{"compound": "Y2Pt3AuGa4", "space_group": "P-4m2", "system": "neutral Pt vacancy (4-fold site), 30-atom cell, from the pure elements", "method": "r2SCAN meta-GGA", "defect formation enthalpy ΔHf [eV]": 1.71}
{"compound": "FeAlF6", "space_group": "P-31c", "system": "neutral Fe vacancy, 48-atom cell, from the pure elements", "method": "r2SCAN+rVV10", "remark": "doubtful: it includes the strain energy of another functional's geometry", "defect formation enthalpy ΔHf [eV]": 13.55}
{"compound": "SiC", "space_group": "Amm2, orthorhombic", "system": "neutral vacancy on the C sublattice (V_C) (next to 4 Si), in the carbon-rich limit, using a cell of 48 atoms", "method": "DFT (PBEsol)", "defect formation enthalpy ΔHf [eV]": 1.48}
{"compound": "intermetallic ScHf3Al8", "space_group": "P3m1, trigonal", "system": "neutral Sc-on-Hf antisite (Sc_Hf) (next to 12 Al, 3 Hf and 1 Sc), 36-atom supercell, referenced to the pure elements", "method": "HSE06 hybrid DFT", "remark": "doubtful: it includes the strain energy of another functional's geometry", "defect formation enthalpy ΔHf [eV]": 0.08}